| Crystal | System | Method | Remark | XPS chemical shift of Ga 2p3/2 from the substrate component [eV] | Ga 2p3/2 BE shift from the substrate line (initial-state part only) [eV] | Final-state relaxation term in BE(Ga 2p3/2) − BE(substrate Ga 2p3/2) [eV] |
|---|---|---|---|---|---|---|
| InGaZnO4 (amorphous, 6.9 surface OH per nm²) | Ga atom (in CH3Ga; bonded to C, and to 3 O of the surface) of the adsorbed product of the step O-H* + O-GaMe2* → (O)2GaMe* + CH4 (earlier: GaMe3 binds at O-H and loses Me as CH4), areal coverage of 0.86 per square nanometer | r2SCAN ΔSCF on r2SCAN+rVV10 geometries | its lab check passed, but had no case like this; one small patch, and a learned potential made the glass; the surface is metastable, as it has a lower form; the product may have lower forms | 0.36 | 0.09 | 0.27 |